Q: What does DFT-LDA give for a (010)-oriented surface of VCrAs2 (Pmc21, #26) (12.3 Å film)?
A: The surface energy σ is 2.6 J/m2.

Q: What does GGA-PBEsol give for the (110) surface of AgCuNiSn (F-43m) (8.9 Å film) (remark: doubtful: it includes the strain energy of another functional's geometry)?
A: The surface energy σ is 1.0 J/m2.

Task: estimate the revPBE result for tetragonal lithium calcium silicate (100) (I-42m) (12.6 Å slab) (remark: doubtful: it includes the strain energy of another functional's geometry).
Answer: surface energy σ 0.8 J/m2

Q: What does DFT-LDA give for the (110) surface of cubic RuCoAl$_2$ intermetallic (Fm-3m) (8.2 Å slab) (remark: doubtful: it includes the strain energy of another functional's geometry)?
A: The surface energy σ is 2.7 J/m2.

Task: estimate the GGA-PBEsol result for the (11-20) surface of CdZnPF (P-6m2) (8.1 Å film).
Answer: surface energy σ 0.4 J/m2

Task: estimate the GGA-PBE result for the (0001) surface of rhombohedral WMo$_3$ intermetallic (R-3m) (3.7 Å slab).
Answer: surface energy σ 3.1 J/m2

Q: What does optB86b-vdW give for the (100) surface of orthorhombic PdAg$_3$ intermetallic (Pnnm) (10.0 Å slab) (remark: doubtful: it includes the strain energy of another functional's geometry)?
A: The surface energy σ is 1.3 J/m2.

Task: estimate the EAM (force field) result for the (100) surface of orthorhombic TiCu intermetallic (Pnma) (5.2 Å slab).
Answer: surface energy σ 1.6 J/m2

Task: estimate the DFT-LDA result for 4H hexagonal silver (0001) (4.8 Å slab) (remark: doubtful: it includes the strain energy of another functional's geometry).
Answer: surface energy σ 1.1 J/m2
In experiments on Ag (Fm-3m), the mean surface energy is 1.14 J/m² (crystal-vapour).

Q: What does SevenNet-0 (machine-learned potential) give for orthorhombic hafnium zirconium nitride Hf$_3$ZrN$_4$ (100) (Imm2) (6.3 Å slab)?
A: The surface energy σ is 2.1 J/m2.

Q: What does PET-OMAD-S+D3(BJ) (machine-learned potential) give for the (110) surface of NbAs2 (C2/m) (6.2 Å film)?
A: The surface energy σ is 2.1 J/m2.

Task: estimate the GGA-PBEsol result for a (100)-oriented surface of Pb3SSeTe (I4mm, #107) (6.5 Å film).
Answer: surface energy σ 0.4 J/m2

Task: estimate the rev-vdW-DF2 result for the (10-10) surface of KSnAs (P63mc) (14.2 Å film) (remark: doubtful: the cells may differ in a second way, such as a distortion that only some of them made, so their differences needn't come from the stated change).
Answer: surface energy σ 0.7 J/m2

Task: estimate the r2SCAN+D3(BJ) result for tetragonal lead(II) fluoride (001) (P4$_1$2$_1$2) (8.0 Å slab) (remark: doubtful: it includes the strain energy of another functional's geometry).
Answer: surface energy σ 0.4 J/m2

Task: estimate the EAM (force field) result for the (100) surface of TiW2 (Fmmm) (9.5 Å film).
Answer: surface energy σ 2.5 J/m2

Task: estimate the optB88-vdW result for the (110) surface of tetragonal MnFePdNi intermetallic (P4mm) (3.8 Å slab) (remark: doubtful: it includes the strain energy of another functional's geometry).
Answer: surface energy σ 2.1 J/m2

Q: What does BLYP give for half-Heusler NiScSb (110) (10.7 Å slab) (remark: doubtful: it includes the strain energy of another functional's geometry)?
A: The surface energy σ is 1.0 J/m2.

Task: estimate the r²SCAN result for tetragonal zirconium silicon sulfide (100) (P4/nmm) (5.3 Å slab).
Answer: surface energy σ 1.9 J/m2

Task: estimate the r²SCAN result for tetragonal HfTi$_2$CN$_2$ (110) (I4/mmm) (4.4 Å slab) (remark: doubtful: it includes the strain energy of another functional's geometry).
Answer: surface energy σ 1.6 J/m2

Task: estimate the GGA-PBEsol result for orthorhombic scandium monogermanide (001) (Cmcm) (16.8 Å slab).
Answer: surface energy σ 1.4 J/m2

Task: estimate the r²SCAN result for rock-salt lanthanum antimonide (110) (11.4 Å slab) (remark: doubtful: it includes the strain energy of another functional's geometry).
Answer: surface energy σ 1.0 J/m2

Task: estimate the RPBE+D3 result for trigonal indium gallium antimonide In$_2$GaSb$_3$ (11-20) (P3m1) (6.8 Å slab) (remark: doubtful: it includes the strain energy of another functional's geometry).
Answer: surface energy σ 0.5 J/m2

Task: estimate the GGA-PBEsol result for the (001) surface of tetragonal RuCu$_2$ intermetallic (I4/mmm) (5.8 Å slab) (remark: doubtful: it includes the strain energy of another functional's geometry).
Answer: surface energy σ 1.9 J/m2

Task: estimate the GGA-PBE result for rock-salt lead telluride (110) (Fm-3m) (9.1 Å slab) (remark: doubtful: it includes the strain energy of another functional's geometry).
Answer: surface energy σ 0.2 J/m2